crystal & space group & case & functional & remark & result \\
\hline
Pd$_2$Si & P$\bar{6}$2m, #189 & W replacing Pd, most favorable crystallographically distinct site, rich conditions limited only by the pure elements or spontaneous vacancies, no other intermetallics or compounds included & r2SCAN & not checked against measurements & solution energy (Pd-rich, W from bulk W) 2.41 eV; solution energy (Si-rich, W from bulk W) 1.37 eV \\
a bilayer of GaSe-type Ga2SeTe (Te-Ga-Ga-Se from the bottom) on ZrSe2 in AbC CaaC stacking & - & sites lettered from the bottom, anions in capitals, strained to a common lattice & r2SCAN+rVV10 & not checked against measurements; rough, as the gap is nearly or fully closed & energy relative to AbC AbbA stacking 79.00 meV per unit cell; interlayer spacing between the facing atomic planes 3.948 Å; electrostatic potential step (vacuum above minus below) -168.6 mV \\
Cl-terminated Ge(111) (one Cl per top Ge) with 21.7 O per nm² adsorbed & - & removal of one surface atom as GeCl2(g), cell area 1.25 nm² & HSE06//r2SCAN+rVV10 & not checked against measurements; a rebuilt layer, which a real surface needn't reach; an upper bound & removal energy (at the easiest site found, with any ligands taken from the surface) 5.04 eV \\
non-crystalline In–Ga–Zn oxide with [In]:[Ga]:[Zn] = 3:1:1 & - & O atom (bonded to 1 In, 1 Ga and 2 Zn; 3.34 Å from the defect) at an O vacancy (charge +2; the missing O was bonded to 2 In and 2 Zn; nearest metals In at 2.0 Å, In at 2.2 Å, Zn at 2.6 Å, Zn at 2.9 Å and Zn at 3.1 Å) & LAK on r2SCAN geometries & such values missed their lab check; a learned potential made the glass; includes a lasting rearrangement of the glass & quadrupole coupling C_Q of ¹⁷O -1.91 MHz \\
clean Si(100) surface with the p(2×2) buckled-dimer reconstruction & - & one impact of a neutral 50 eV Xe atom, incidence along the surface normal, lateral distance 1.79 Å to an Si at the top and 0.84 Å to an Si 1.4 Å below the top, slab temperature 0 K, at peak projectile force & PBEsol on r2SCAN geometries & not checked against measurements; one trajectory, not a mean & potential energy (relative to the slab at rest and the projectile far away) 9.80 eV \\
bond scission of adsorbed CHCCHCCHO that gives CHCCHCCO* and H* on rhodium (100) & - & - & RPBE//rev-vdW-DF2 & not checked against measurements & reaction energy (each species adsorbed separately) -0.23 eV \\
reaction SiH$_2$Cl$_2$* → SiH$_2$Cl* + Cl* on Si-terminated TaSi$_2$(10$\bar{1}$2) precovered with 7.9 CH$_3$O per nm² & - & A = 1.53 nm² & harmonic transition-state theory on r2SCAN+rVV10//rev-vdW-DF2 & the same calculation in rev-vdW-DF2 missed its lab check on clean surfaces' barriers; the layer has a lower arrangement that the search missed; the saddle has no imaginary mode on a rigid slab; the surface itself rearranges; counts from the reactant's rearranged layer; the top may be too high, as its layer is in a higher form than the reactant's; the search may have missed a lower arrangement of the layer; may include a further rebuilding of the surface; a lower path, on which other bonds change too, may exist; the barrier may be too low, as DFT didn't follow the whole path & log10 of the reaction probability per collision from the gas (300 °C, if the layer doesn't block it) -10.4 \\
Zr-site-substituted BaZrO$_3$ in the perovskite structure (6 Sn per 8 f.u.) & - & one SQS realization, zero-stress geometry, s.g. P4/mmm & r2SCAN+rVV10 & not checked against measurements & share of O in the valence band edge 0.99; share of Sn in the conduction band edge 0.53; share of O in the conduction band edge 0.39; share of Zr in the conduction band edge 0.08 \\